Simulation summary

| crystal | symmetry | method | ΔEf [eV per atom] |
|---|---|---|---|
| Na2BaPbCl6 | R3 | r2SCAN+rVV10 | -2.14 |
| KAl(SeO4)2 | P-3 | r²SCAN | -1.50 |
| filled skutterudite BaCo4Sb12 | - | r²SCAN | -0.23 |
| Hf3Ni4Si4 | Immm | r²SCAN | -0.87 |
| KAm2NbO6 | C2/m | r²SCAN | -3.02 |
| Fe4NiPd15 | P4/mmm | r²SCAN | -0.12 |
| CaAg2F8 | I422 | r²SCAN | -2.04 |
| ScAu2Sn | Fm-3m | r²SCAN | -0.57 |
| Rb2KTl3Cl6 | C2/m | r2SCAN+rVV10 | -1.72 |
| C24H12F8I2N6O2 | P-1 | r2SCAN+rVV10 | -0.23 |
| La2MnPt9 | P4/mmm | r²SCAN | -0.72 |
| BaIn2GaSn | Imm2 | r²SCAN | -0.45 |
| CuCrAsO6 | P42nm | r2SCAN+U | -1.34 |
| Rb3K3NiBr8 | R-3m | r2SCAN+U+rVV10 | -1.67 |
| CaMn4P12 | Im-3 | r²SCAN | -0.43 |
| Dy4RhIn | F-43m | r²SCAN | -0.65 |